Calculated properties

[PBE+U] tetragonal GdFe₄Al₈ (No. 139): mean density of states in a window of roughly ±0.4 eV centred on EF = 0.563 states/eV per atom, spin polarization around the Fermi energy = -30.21 %, largest single-site spin moment (m_max) = 6.871 μB
[PET-OMAD-S (machine-learned potential)] orthorhombic Nb₃B₄ (No. 71), -1% equibiaxial strain in (001): E_strain = 3.468 meV/atom, average in-plane stress (tensile positive) = -5.454 GPa